Simulation summary

When cubic Ba2TiTaO6 (No. 225) is calculated with WC, the average DOS within approximately ±0.2 eV of the Fermi level is 0.221 states/eV per atom. We ran r²SCAN on hexagonal Y3Au2Mg3 (No. 189) and found that its crystal density is 6.124 g/cm3, its average nearest-neighbour interatomic distance is 3.039 Å, its lattice parameter a is 7.855 Å, its c-axis length is 3.723 Å and its average nearest-neighbor distance at the 12-coordinate Mg site is 3.352 Å.